Crystal & Space group & Theory & Hole conductivity effective mass (directional harmonic mean) [m0] \\
\hline
Cu4HfTe4 & I-42m & BEEF-vdW & 0.544 \\